* amorphous HfO2 with 6.7 OH per nm², reaction [C6H6N]* + Hf(NO3)4 → NO3* + [C6H6N]Hf(NO3)3 at a full inhibitor layer of aniline (bound by aniline + OH* → C6H6N* + H2O; 4.2 per nm²), less one molecule per cell,, 1.19 nm² cell: optB88-vdW//r2SCAN+rVV10 (remark: not checked against measurements; one patch of a glass that a learned potential made) reaction energy including product desorption, relative to the separated reactants 0.24 eV
* bare ruthenium(0001), reaction Ru(tmm)(CO)3 → Ru(tmm)(CO)2* + CO* (Ru(tmm)(CO)3 = tricarbonyl(trimethylenemethane)ruthenium) at a full inhibitor layer of imidazole (bound by imidazole → C3H3N2* + ½ H2; 4.4 per nm²), 1.57 nm² surface unit cell: r2SCAN+rVV10 (remark: not checked against measurements; the inhibitors move aside, over an unknown barrier) adsorbed-product state energy with respect to the isolated reactants -0.42 eV
* bare tungsten(110), reaction Hf(NEtMe)4 → C12H31HfN4* + H* (by C-H scission; Hf(NEtMe)4 = tetrakis(ethylmethylamido)hafnium) at a full inhibitor layer of aniline (bound by aniline → C6H6N* + ½ H2; 2.7 per nm²), 1.48 nm² surface unit cell: optB88-vdW//r2SCAN+rVV10 (remark: not checked against measurements; a product has no bond to the surface, and might desorb) adsorbed-product state energy with respect to the isolated reactants -0.48 eV
* a-SiO2 (4.1 OH/nm²), reaction O-[C3H9Si]* + Cu(dmap)2 → O-Cu(dmap)* + [C3H9Si]dmap (Cu(dmap)2 = bis(1-dimethylamino-2-propoxo)copper) at a full inhibitor layer of (dimethylamino)trimethylsilane (bound by SiMe3(NMe2) + H* → SiC3H9* + C2H7N; 2.8 per nm²), 1.45 nm² surface unit cell: optB88-vdW//r2SCAN+rVV10 (remark: not checked against measurements; one patch of a glass that a learned potential made; the slab has a lower form) adsorbed-product state energy with respect to the isolated reactants -0.22 eV, reaction energy including product desorption, relative to the separated reactants 0.10 eV
* bare TiN(100) surface, reaction [C6H6N]* + InMe3 → Me* + [C6H6N]InMe2 (InMe3 = trimethylindium) at a full inhibitor layer of aniline (bound by aniline → C6H6N* + ½ H2; 4.5 per nm²), 1.78 nm² surface unit cell: r2SCAN+rVV10 (remark: not checked against measurements) reaction energy including product desorption, relative to the separated reactants 1.85 eV